First-principles data

Calculations on tetragonal AlGa2NAs2 (I-4m2, no. 119) with HSE12s yield a calculated band gap Eg of 0.76 eV.
With HSE06 hybrid DFT, we obtain for smithsonite (zinc carbonate) (pressurized to 3 GPa) a calculated band gap Eg of 5.89 eV.